Computed values

r2SCAN+rVV10 gives monoclinic HfO2 (P21/c) alloyed with Y and P at 9.38% and 9.38% of the metal sites, respectively (cell and ions relaxed to zero stress, single Hf26Y3P3O64 SQS cell) a mean static k value at fixed strain of 17.4, a lowest principal static κ at fixed strain of 15.0, an intermediate principal static dielectric constant at constant strain of 15.8 and a largest principal static dielectric constant at fixed strain of 21.3.
optB88-vdW//r2SCAN+rVV10 predicts that the reaction O-[C2H6ClSi]* + Ru(EtCp)2 → O-Ru(EtCp)* + [C2H6ClSi]EtCp (Ru(EtCp)2 = bis(ethylcyclopentadienyl)ruthenium) at a full inhibitor layer of dichlorodimethylsilane (bound by SiMe2Cl2 + H* → SiC2H6Cl* + HCl; 2.8 per nm²) on OH-terminated amorphous SiO2 (4.1 OH nm⁻²) (supercell area of 1.45 nm²) (remark: not checked against measurements; from a constrained structure, not a true saddle; one patch of a glass that a learned potential made; the slab has a lower form) has an apparent activation energy relative to the separated reactants of 3.90 eV and a barrier height measured from the adsorbed state of 4.74 eV.